First-principles data

Calculations on an O atom (neighbours Zn at 1.93 Å (which has 4 O), Zn at 1.95 Å (4 O), Zn at 2.00 Å (4 O), Zn at 2.13 Å (4 O)) in Ga-Zn-O in the amorphous phase (Ga:Zn at. ratio 1:2) (defect-free quenched configuration #1, spectral broadening 1 eV, measured ZnO peak used as the energy calibration standard) with r2SCAN with half a core hole (remark: such values missed their lab check; a learned potential made the glass) yield an oxygen K-edge photoabsorption onset (defined by σ reaching 0.25 Mb) of 531.92 eV, a center of mass of the O K-edge XAS spectrum between 528 and 548 eV of 538.65 eV, a X-ray absorption peak energy Ep (O K edge, 1st of 3 peaks) of 535.2 eV, a position of the 2nd of 3 oxygen K-edge absorption peaks of 537.0 eV and an O K-edge XANES peak position (peak 3 of 3) of 542.0 eV.

With HSE06 on r2SCAN geometries, we obtain for an O atom (bonded to 2 Ga and 1 Zn at 1.79 to 2.00 Å) in Ga-Zn-O in the amorphous phase (Ga:Zn at. ratio 5:1) (quenched sample no. 8, free of defects) (remark: such values missed their lab check; a learned potential made the glass) an oxygen-17 quadrupolar coupling C_Q of 5.83 MHz.